DFT results

| formula | method | incompressibility [GPa] |
|---|---|---|
| cubic BaHfS3 | r2SCAN+rVV10 | 84 |